Simulation summary

Within DFT-r2SCAN, Zn2CdS3 (space group P31m, No. 157) is found to have an energy of formation of -0.9 eV per atom.
Within DFT-HSE06, LaAlB2O6 (space group R-3) is found to have an energy of formation of -3.0 eV per atom.